| Compound | Space group | System | Theory | Remark | Result |
|---|---|---|---|---|---|
| monoclinic HfO2 | P21/c | Ba on Hf's site next to F on O's site, on the O site with 3 Hf neighbours at a mean 2.08 Å, net spin 1 μB at charge +2 and 0 μB at charge +1 | HISS | the host also self-traps holes; such values missed their lab check | vertical photoionization energy for hole emission from charge state +2 2.61 eV |
| rutile (TiO2) | - | Mg_Ti, net spin moment: 1 μB for charge -1, 0 μB for charge -2 | DD-r²SCAN | one charge is never the lowest (negative U); depends on the cell's size; the host also self-traps holes; such values missed their lab check | vertical photoionization energy for hole emission from charge state -1 1.88 eV |